Simulation summary

PbNa₂GeCl₆ in R3 by DFT (LDA) => computed band gap 3.0 eV
CdAu₃Sc₄ in R3̄m, 3 GPa by DFT-r2SCAN => computed band gap 0.0 eV
CaGe3S4 in Pm, -2.4% biaxial strain in the (010) plane by DFT-HSE06 => computed band gap 0.9 eV
2H-AlP by DFT (LDA) => computed band gap 1.9 eV [observed: AlP (F-43m): band gap 2.42 eV (298 K)]
Co₄AlNb in F4̄3m by DFT-HSE06 => computed band gap 0.0 eV
SiO₂ in Ibam, under uniaxial strain of -2.4% in the [100] direction by DFT-PBEsol => computed band gap 5.6 eV [observed: unstrained SiO2 (amorphous, fused silica): band gap 8.9 eV]
H₄FeO₂Br₂ in C2/m by AM05+U+SOC => computed band gap 3.2 eV
Ti4Cd3 in P6/mmm, on the lattice of Ti4In3 by DFT-r2SCAN => computed band gap 0.0 eV